Q: What does r2SCAN+rVV10 give for MoTeSe (R3m)?
A: The computed energy band gap is 0.00 eV.

Task: estimate the r2SCAN+rVV10 result for CuNbS3 (C2/m).
Answer: layer exfoliation energy 20.6 meV/Å^2

Task: estimate the r2SCAN result for PbTeBr6 (R-3).
Answer: enthalpy of formation -0.61 eV atom⁻¹

Task: estimate the r2SCAN result for CsSH (Pmc2_1).
Answer: enthalpy of formation -0.94 eV atom⁻¹
In experiments on CsSH (Pm-3m), the formation enthalpy is -263.2 kJ/mol.

Q: What does r2SCANh give for CoNbCl6 (P312)?
A: The energy gap at the r²SCANh level is 1.17 eV and the difference between the direct and fundamental band gaps (r2SCANh) is 0.01 eV.

Q: What does r2SCAN give for BaZnSn (P4/nmm)?
A: The enthalpy of formation is -0.60 eV atom⁻¹.

Q: What does the learned potential PET-MAD, at its own relaxed structure and not DFT's give for YZrTa2N4 (Pnnm)?
A: The volume per atom (ML potential) is 11.73 Å³/atom, the formation energy predicted by a machine-learning potential is -1.586 eV atom⁻¹ and the machine-learning force field (MLFF) energy above rival phases is 42 meV per atom.

Q: What does r2SCAN give for Cs3Cr3Bi7As2 (Cm)?
A: The magnetic moment per atom is 0.20 Bohr magnetons per atom.